Computed values

PBEsol predicts that grain-boundary diffusion of Si along the Σ11 (113)[1-10] symmetric tilt boundary of fcc Rh (remark: the same calculation in r2SCAN missed its lab check) has a [1-10] diffusion activation energy, migration plus any defect formation of 2.83 eV, a [33-2] diffusion activation energy, migration plus any defect formation of 3.11 eV, a minimum activation energy over directions, referenced to bulk diffusion of -0.41 eV and a lowest grain-boundary diffusion activation energy relative to bulk, including the segregation energy of -0.72 eV.
r²SCAN gives C diffusion along the Σ9 (111)/(-1-15)[1-10] asymmetric tilt grain boundary in fcc Cu (remark: this method missed its lab check; metastable, as the host can rebuild around the defect) a [1-10] diffusion activation energy, migration plus any defect formation of 0.41 eV, a [11-2] diffusion activation energy, migration plus any defect formation of 1.70 eV, a minimum activation energy over directions, referenced to bulk diffusion of -0.75 eV and a lowest grain-boundary diffusion activation energy relative to bulk, including the segregation energy of -1.42 eV.
r²SCAN gives Nb self-diffusion along the Σ5 (210)[001] symmetric tilt grain boundary in bcc Nb (remark: this method missed its lab check; may depend on the cell's width) a [1-20] diffusion activation energy, migration plus any defect formation of 2.37 eV and a minimum activation energy over directions, referenced to bulk diffusion of -2.56 eV.
r²SCAN gives F diffusion along the coincidence interface of W(001) with TiN(001) (8:9 supercell match, relative rotation 45°, with the strain (-0.2% and -0.2%) applied to TiN) (remark: this method missed its lab check; an idealized interface) a [010] diffusion activation energy, migration plus any defect formation of 2.21 eV, a [-100] diffusion activation energy, migration plus any defect formation of 2.21 eV, a minimum activation energy over directions, referenced to bulk diffusion of 1.26 eV and a lowest grain-boundary diffusion activation energy relative to bulk, including the segregation energy of -3.92 eV.